Simulation summary

Crystal & Symmetry & Case & Method & Remark & Result \\
\hline
sapphire (Al$_2$O$_3$) & - & carbon at the oxygen position next to gallium at the aluminum position (C$_{O}$–Ga$_{Al}$), charge 0, spin 1, about C1 symmetry, nucleus: Al with 5 O at 1.82 to 2.05 Å and 1 C at 2.13 Å, 2.13 Å from the atom with the most spin & PBEsol on HSE06 geometries & the isotropic part lacks core polarization & ²⁷Al Fermi contact coupling A$_{iso}$ 34.8 MHz; axial part b of the aluminum-27 hyperfine interaction (A∥ = A$_{iso}$ + 2b) 5.96 MHz \\
gaseous OsO2Cl2 & - & name: dichlorodioxoosmium & G0W0@ωB97X-D3(BJ)//ωB97X-D3(BJ) & not checked against measurements & ionisation energy of occupied level 13, counted from the highest, degenerate levels grouped 25.7 eV; ionisation energy of occupied level 14, counted from the highest, degenerate levels grouped 30.1 eV; ionisation energy of occupied level 15, counted from the highest, degenerate levels grouped 31.0 eV \\
rock salt Al0.67Sc0.33N with C on 2.08% of the anion sites and O on 2.08% of the anion sites & - & zero stress, one Al$_{32}$Sc$_{16}$CN$_{46}$O special quasirandom structure (SQS) & DFT-LDA & the same calculation in r2SCAN+rVV10 missed its lab check & energy above the wurtzite phase 10.3 meV per formula unit \\
diffusion of the substitutional Cu–V_Al complex along the [1$\bar{1}$0]-axis Σ3 (111) symmetric tilt grain boundary of RhAl (CsCl type) & - & - & RPBE & not checked against measurements & point-defect segregation energy from bulk RhAl (negative if exothermic) -0.64 eV \\
O interstitial defect in the vicinity of the orthorhombic Hf$_{0.5}$Zr$_{0.5}$O$_2$(100)/a-SiO$_2$ interface & - & 1.0 Å from interface 2 in a-SiO$_2$, bonded to 1 O for q = +2 and to 1 Hf + 1 Si for q = -2 & hybrid DFT (HSE06) & one site in one model; a metastable level; includes a wider rearrangement of the stack; the defect moves or rebonds away from this site; its depth differs with its charge; this method missed its lab check & vertical -1 → -2 transition level above the valence band maximum of orthorhombic Hf$_{0.5}$Zr$_{0.5}$O$_2$ 3.20 eV; Franck-Condon shift in the final state of the -1 → -2 charge transition 1.67 eV; vertical -2 → -1 transition level above the valence band maximum of orthorhombic Hf$_{0.5}$Zr$_{0.5}$O$_2$ 0.15 eV; Franck-Condon shift in the final state of the -2 → -1 charge transition 1.37 eV; ΔQ (-1/-2) 3.2 amu^½ Å \\
quartz (SiO$_2$) & P3$_2$21, no. 154 & fluorine at the oxygen position next to tin at the silicon position (F$_{O}$–Sn$_{Si}$), M$_{tot}$ = 1 μ_B at q = 0, M$_{tot}$ = 0 μ_B at q = -1, metastable state at q = 0 & DFT (r2SCAN) & it has rearranged away from the named sites; such energies were too low in their lab check & vertical emission energy for radiative capture of an electron by the defect in charge state 0 1.70 eV; vertical absorption energy for exciting an electron from the defect at charge -1 to the conduction band 4.52 eV; vertical emission energy for radiative capture of a hole by the defect in charge state -1 2.09 eV; Franck-Condon photoionization energy for hole release from charge 0 4.91 eV \\
gaseous Zr(GeH3)(NMe2)3⁻ & - & doublet, anion of: tris(dimethylamido)(germyl)zirconium & ωB97X-D3(BJ) & - & largest ∠N–Zr–N 115 degrees \\
a-ZrO$_2$ & - & reaction Zr-O + CH3OH → Zr-OCH3 + H-O of one molecule with one Zr-O bond, bond selected as typical, Zr–O distance 2.13 Å, first shell of 6 O for the attacked Zr and 3 Zr for the leaving O, Zr–O–Zr angles involving the bond 110°, 143° & r²SCAN+rVV10 & a learned potential made the glass; other bonds change too; the molecule splits at another bond first; the attacked bond doesn't fully break & ZPE correction to the reaction energy (from the gas-phase molecule and pristine glass) 0.16 eV \\
amorphous 5:1:3 indium-gallium-zinc oxide & - & Zn atom (bonded to 4 O; 3.13 Å from the defect) at interstitial H (charge -1; as a hydroxyl; nearest metals Zn at 2.4 Å, Zn at 2.5 Å, In at 2.7 Å, In at 3.0 Å and Zn at 3.1 Å) & HSE06 on r²SCAN geometries & such values missed their lab check; a learned potential made the glass; it may ionize in a larger cell; metals trap two of the electrons, and in HSE06 such forms are almost never as stable as charge +1 & ⁶⁷Zn quadrupolar coupling constant C_Q 20.3 MHz \\
O-terminated TiN(111) (a full O layer at the next N sites) with H on 1/3 of the O atoms & - & band of the antisymmetric Ti-O stretch of O bonded to Si and three Ti (2 modes per cell) at the reacting site after the step O-H* + SiMe3(NMe2) → O-SiMe3* + HNMe2, 0.9 nm² supercell & rev-vdW-DF2 & such values missed their lab check in r2SCAN+rVV10; an idealized termination; the product may have lower forms; less sure, as it couples to atoms that were held & intensity-weighted average harmonic wavenumber 384 cm^-1 \\
bare Co(0001) & - & F atom (bonded to W, and to Co of the surface; F-W 1.99 Å, F-surface Co 2.09 Å; one of 2 alike) of intact adsorbed WF6, coverage 1.19 per nm² & PBEsol ΔSCF on r²SCAN+rVV10 geometries & not checked against measurements; partly dissociated, with a bond stretched by over 18% & BE(F 1s) + Φ(adsorbate-free surface) − BE(F 1s, F bonded to W in WF$_6$ gas) -4.13 eV \\
regular O atom near the interface of amorphous SiO2 on rutile SnO2(101) & - & 1.9 Å into the amorphous SiO2 from interface 1, total charge +1, reaction: O-H → H on another O, sought towards the channel's middle & DFT (r2SCAN) & one path at one site in one model; not checked against measurements & energy of the final state relative to the initial state 0.76 eV \\
amorphous HfF$_4$ & - & reaction Hf* + 4 F* + 3 Si(CH3)3(OCH3)(g) → Hf vacancy + HfF(OCH3)3(g) + 3 SiF(CH3)3(g) at a top Hf atom (originally bonded to 6 F), surface unit cell of 1.39 nm² & rev-vdW-DF2//r²SCAN+rVV10 & r2SCAN+rVV10 missed its lab check on which materials etch; one site of one small amorphous model & overall reaction energy per removed atom 1.95 eV \\
a single Ni adatom on Ru(0001) under 1.5% of biaxial compression & - & - & r²SCAN+rVV10 & this method missed its lab check on metal adatoms & adsorption energy relative to the free atom (negative = bound) -3.997 eV \\
bare cubic TaN(100), distorted & - & surface Ta atom (bonded to 5 N, and to O of the adsorbate; 0.7 Å below the adsorbate-free surface's top heavy atom; one of 2 alike) beside intact adsorbed W(CO)6, coverage 0.65 per nm² & RPBE ΔSCF on r²SCAN+rVV10 geometries & its lab check passed, but had no case like this; the thin slab distorts; the surface is metastable, as it has a lower form; a lower magnetic state wasn't used; the slab is probably too thin, so it may be 0.4 eV off & Ta 4f7/2 chemical shift referenced to the substrate's own Ta 4f7/2 line 0.02 eV \\
TiC & Fm$\bar{3}$m, no. 225 & chlorine interstitial defect (Cl$_{i}$), preferred site, Cl from HCl with H$_2$ evolution & r²SCAN+rVV10 on rescaled r²SCAN geometries & not checked against measurements; the lowest interstitial has a host atom off its site, which may take a high barrier to reach & E$_{sol}$ (no ZPE) 4.56 eV; solution energy with zero-point vibrational energy (ZPVE) evaluated at the r2SCAN level 4.57 eV \\
o-HfO$_2$ & Pca2$_1$, no. 29 & fluorine at the oxygen position next to a hydrogen interstitial defect (F$_{O}$–H$_{i}$), charge -1, spin 1/2, on the O site with 3 Hf at a mean 2.10 Å, about C1 symmetry, nucleus: Hf with 6 O at 2.10 to 2.41 Å, 1 F at 2.13 Å and 1 H at 2.19 Å, 3.52 Å from the atom with the most spin & DD-PBE0 on HSE06 geometries & this charge is never the stable one; the electron may be partly the host's own & N↑ − N↓ in the atom's Voronoi cell 0.177 electrons \\
Zr at the coincidence interface of Mo(110) with Ru(0001) & - & one solute atom per 1.05 nm², matched at 15:16 surface cells, rotated by 24.7°, Ru strained by 3% and 0.9% & RPBE & the same calculation in r2SCAN missed its lab check; an idealized interface, with no sites tried inside the Ru & Rice-Wang ΔW$_{sep}$ per solute, solute retained on the cleaved Mo surface (< 0 embrittling) -0.54 eV \\
Si$_2$CN$_4$ & Aea2, no. 41 & zinc at the silicon position (Zn$_{Si}$) & DFT (r2SCAN) & - & net atomic charge of Zn from Bader analysis, defect charge state -2 1.23 e \\
fourth transition state in the aqueous oxidation of the Si-H bond of SiF3-H by H2O2 with F⁻ & - & 3 further explicit waters, etchant at 1 mol/L, its parts already together, multistep oxidation; at this point: Si-F forms and H transfer & ωB97M-V/SMD//B3LYP-D4 & - & Si-H WBO (bond to leaving group) 0.79; IAO-derived charge of the silicon center 1.74 e; q$_{IAO}$(leaving H) -0.29 e; WBI of the forming Si–F bond 0.19 \\
adsorbed NH$_3$ on Mo(110) with preadsorbed CH$_2$CHCHCH$_2$ at 1.8 per nm² & - & 1.12 nm² surface supercell & rev-vdW-DF2 & the layer has a lower arrangement that the search missed & smallest bond length between N of the adsorbate and Mo of the surface 2.31 Å; largest N-H bond length inside the adsorbate 1.03 Å \\
gas-phase ligand exchange Sc(N(CH3)2)3 + AlCl3 → Sc(N(CH3)2)2Cl + Al(N(CH3)2)Cl2 & - & - & ωB97X-D3(BJ) & - & interatomic distance R(Sc-Cl) of the newly created bond in the first product 2.35 Å; first-product Mayer bond order for the newly created Sc–Cl bond 0.95; Hirshfeld atomic charge of scandium in product 1 0.68 e; length of the newly formed Al–N bond in the second product 1.75 Å; Mayer bond order of the new Al-N bond in the second product 1.25; Al Hirshfeld charge (product 2) 0.55 e \\
amorphous In-Ga-O with In:Ga = 1:5 & - & In atom (bonded to 6 O; 2.83 Å from the defect) at interstitial H (charge -1; as H on metal; nearest metals Ga at 1.5 Å, Ga at 2.6 Å, Ga at 2.7 Å, In at 2.8 Å and Ga at 3.1 Å) & HSE06 on r²SCAN geometries & such values missed their lab check, which had only other elements; a learned potential made the glass; usually not the lowest form at this charge; includes a lasting rearrangement of the glass & indium-115 quadrupolar coupling C_Q -157 MHz \\
RuCl2(CO) adsorbate on the Al/Ru-terminated RuAl(110) facet & - & - & rev-vdW-DF2 & - & Bader charge on the adsorbate (net) -1.86 e; adsorption-induced work function change at a coverage of one adsorbate per 1.01 nm² 0.33 eV; harmonic ν$_{max}$ of the adsorbate 1467 cm^-1 \\
hydroxylated anatase TiO2(001), with 4.7 terminal OH per nm² & - & recoil ejection of Ti(OH) from the surface, kick along the outward normal to the group Ti(OH) as a whole, which has 4 Ti-O bonds to the surface and whose Ti lies 2.25 Å below the highest atom, 1.28 nm² cell at 0 K & DFT (r2SCAN) & - & ⟨d(Ti-O)⟩ to the surface before the kick 1.96 Å; length of the group's internal Ti-O bond before the kick 1.76 Å; length of the group's internal O-H bond before the kick 1.00 Å; net Bader charge on the group before the kick 1.77 e; initial Bader charge of the Ti recoil atom 2.22 e; pre-recoil average Bader net charge of the oxygen atoms bonded to it -1.14 e \\
3C-SiC & F$\bar{4}$3m, no. 216 & boron at the silicon position next to a silicon vacancy (B$_{Si}$–V$_{Si}$), 3C polytype, charge -1, spin 1, about Cs symmetry, nucleus: C with 3 Si at 1.84 Å, with the most spin & r²SCAN on HSE06 geometries & the ground state is unsure; may be spin-contaminated; in a test radical the isotropic part was over 25% off the all-electron value & isotropic HFCC for ¹³C 79.3 MHz; dipolar ¹³C hyperfine coupling constant T (A∥ = a$_{iso}$ + 2T) 29.9 MHz \\
InSb & - & calcium at the indium position (Ca$_{In}$), Δμ$_i$ = 0 for all elements, relative to the elemental phases & rev-vdW-DF2 with HSE06 band edges & an unsure finite-size correction; not checked against measurements & E$_{form}$ (E$_F$ at midgap) -0.43 eV; most stable charge state with the Fermi level at midgap -1 e \\
amorphous Ga-Zn-O with Ga:Zn = 5:1 & - & O atom (bonded to 3 Ga and 1 Zn at 1.88 to 2.07 Å), pristine, quenched model 5 & r²SCAN with semicore states & such values missed their lab check; a learned potential made the glass & nuclear quadrupole coupling constant C_Q of ¹⁷O 2.31 MHz \\
clean AlSb(110) & - & reaction H2S(g) → SH* + H* (dissociative adsorption; SH goes to the Al atom and H to the Sb atom) at two bonded surface atoms (bare Al and bare Sb), 1.61 nm² cell & transition-state theory on ωB97M-V//r²SCAN+rVV10 & r2SCAN+rVV10 missed its lab check on barriers & lg(r/s⁻¹) per free surface site, gas → TS, 1 Torr, 400 °C 1.0; lg(r/s⁻¹) per free surface site, gas → TS, 1 Torr, 550 °C 1.3; lg(r/s⁻¹) per free surface site, gas → TS, 1 Torr, 700 °C 1.6; log10 of the rate constant in s⁻¹ from the adsorbed state at 400 °C 5.3; log10 of the rate constant in s⁻¹ from the adsorbed state at 550 °C 6.7; log10 of the rate constant in s⁻¹ from the adsorbed state at 700 °C 7.7 \\
AlOs & Pm$\bar{3}$m, no. 221 & antimony at the osmium position (Sb$_{Os}$), chemical potentials bounded by the elemental phases or spontaneous vacancy formation, competing compounds not considered & PBEsol on r²SCAN geometries & not checked against measurements & heat of solution of bulk antimony at the Os-rich limit 1.59 eV; heat of solution of bulk antimony at the Al-rich limit 0.89 eV \\
a-SiO_x with x = 1.5 (simulation cell: Si$_{44}$O$_{66}$) & - & reaction Si-O + H2 → Si-H + H-O of one molecule with one Si-O bond, single representative bond, d(Si–O) = 1.63 Å, ∠Si–O–Si = 146°, attacked Si bonded to 3 O + 1 Si, leaving O to 2 Si & transition-state theory on r²SCAN+rVV10 & not checked against measurements; the glass is a bond-switching model; no tunnelling or back reaction & base-10 logarithm of the ZPE-inclusive rate prefactor in s⁻¹ at 900 °C 9.8 \\
perovskite BaTiO3 with 1 La for Ba and 1 Sc for Ti in 8 formula units & - & one quasi-random cell, stress-free, space group R3m, pseudocubic axes a ≤ b ≤ c, single domain at 0 K and fixed strain & r²SCAN+rVV10 with PBEsol's Born charges and ε∞ & this method missed its lab check; the cell is polar, so this may be a frozen ferroelectric's response & average static dielectric constant 53.1; ε$_s$ along a 53.1; b-axis static k value 53.1; static permittivity parallel to the c axis 53.1 \\